r2SCAN+rVV10 predicts that an adatom of Cl on free-standing monolayer MoS2 (2H) under 4% biaxial tension has a most stable charge state for EF at midgap of 0.00 e.

HSE06 gives F on S's site beside a vacancy of S across the layer in free-standing monolayer 2H-WS2 a most stable charge state for EF at midgap of 0.00 e, a highest stable charge state of 1 e and a lowest stable charge state of -1 e.

dielectric-dependent range-separated hybrid r2SCAN gives Co_B defect in a freestanding h-BN monolayer a most stable charge state for EF at midgap of 0.00 e, a highest stable charge state of 1 e and a lowest stable charge state of -1 e.

dielectric-dependent range-separated hybrid r2SCAN predicts that Cl adsorbed on free-standing single-layer SnO has a most stable charge state for EF at midgap of -1 e, a highest stable charge state of 1 e and a lowest stable charge state of -1 e.

r2SCAN+rVV10 predicts that Nb on Pd's site in free-standing monolayer PdSe2 (pentagonal) has a most stable charge state for EF at midgap of 0.00 e.

HSE06 gives an adatom of Ga on free-standing monolayer 2H-WSe2 a most stable charge state for EF at midgap of 1 e, a highest stable charge state of 1 e and a lowest stable charge state of 0.00 e.